Computed values

Formula, Symmetry, System, Theory, Volume [Å^3/atom]
GaAlIn2N3As, P3m1, 2 + 2 superlattice, DFT-r2SCAN, 16